- intermetallic ScIrAl (Pnma, orthorhombic): r2SCAN CIELAB lightness L* 76, colour parameter a* 2, b* (CIELAB color) -4, CIELAB chroma 4